{"compound": "clean RuAl(110) slab", "system": "surface Ru atom (bonded to 6 Al and 4 Ru, and to Cl of the adsorbate; level with the adsorbate-free surface's top heavy atom; one of 3 alike) beside reacted SiCl4 (split into Cl2Si (on Ru) and 2 × Cl (on Al and Ru)), adsorbate coverage of 1.00 per nm²", "method": "r²SCAN+rVV10", "remark": "other products may be lower", "Ru-Al bond length (min) [angstrom]": 2.52, "max. Ru-Al bond distance [angstrom]": 2.65, "length of the shortest ruthenium–ruthenium bond [angstrom]": 2.92, "d_max(Ru–Ru) [angstrom]": 3.03, "d(Ru–Cl_ads) [angstrom]": 2.47}